Calculated properties

Li2LuBe2As3 (R-3m) was studied in r2SCAN+rVV10, where its magnetic moment equals 0.00 μB per atom.

La8Mn3Fe4O24 (R-3) was studied in r2SCAN+U, where its magnetic moment equals 0.74 μB per atom.

Tl2MoF6 (I4/mmm) was studied in r2SCAN+U (remark: the magnetic order is undecided), where its magnetic moment equals 0.22 μB per atom.

Li4Ba3Bi2As2 (Immm) was studied in r2SCAN+rVV10, where its magnetic moment equals 0.00 μB per atom.

Within GGA-PBE, TmMgPt2 (Fm-3m) (remark: 4f moments left out) is found to have a magnetic moment of 0.00 μB per atom.

Within r2SCAN+rVV10, 3R-AgCrO2 is found to have a magnetic moment of 0.00 μB per atom.

CdGa4Sb4S (R3m) was studied in r2SCAN+rVV10, where its magnetic moment equals 0.00 μB per atom.

PSI (P21/c) was studied in rev-vdW-DF2, where its magnetic moment equals 0.00 μB per atom.

Within r²SCAN, Li2LaMg (F-43m) is found to have a magnetic moment of 0.00 μB per atom.

Within GGA-PBE, gamma-VH2 is found to have a magnetic moment of 0.00 μB per atom.

Within r2SCAN+U, Al3MoO6 (R32) is found to have a magnetic moment of 0.00 μB per atom.

Within r2SCAN+U, BaSrMn2O6 (P63/mmc) is found to have a magnetic moment of 0.00 μB per atom.

Within r2SCAN+rVV10, KYSe2 (R-3m) is found to have a magnetic moment of 0.00 μB per atom.

Within GGA-PBE, Cs3Na2TiAs3 (C2/m) is found to have a magnetic moment of 0.00 μB per atom.

Within r²SCAN, NaAgMnI4 (I-4) is found to have a magnetic moment of 0.00 μB per atom.

Ni4PdPt (P4/mmm) was studied in r²SCAN, where its magnetic moment equals 0.62 μB per atom.

GdPd4In3 (Im-3m) was studied in r²SCAN (remark: the magnetic order is undecided), where its magnetic moment equals 0.91 μB per atom.

Fe2VAl (Cmmm) was studied in r²SCAN, where its magnetic moment equals 0.00 μB per atom.

Pt3Tl (Pm-3m) was studied in r²SCAN, where its magnetic moment equals 0.00 μB per atom.

Tb2RuAl3 (R-3m) was studied in GGA-PBE (remark: 4f moments left out), where its magnetic moment equals 0.00 μB per atom.

Br (Cmce) was studied in r2SCAN+D3, where its magnetic moment equals 0.00 μB per atom.

Cs3Sr2CaBi3 (Pmmn) was studied in r2SCAN+rVV10, where its magnetic moment equals 0.00 μB per atom.

Within r²SCAN, YbTiGe (P4/nmm) is found to have a magnetic moment of 0.43 μB per atom.

Within r2SCAN+rVV10, Mg2ZrBr6 (R3m) is found to have a magnetic moment of 0.00 μB per atom.